Mo-Cu-Pt compound MoCuPt in I4mm, No. 107 / hybrid DFT (HSE06) / calculated Eg 0.00 eV
copper cadmium scandium sulfide CuCdScS3 in Cm, No. 8, in the CuCdGaS3 lattice / DFT (r2SCAN) (remark: without LO-TO splitting) / highest optical phonon frequency at Γ 409 1/cm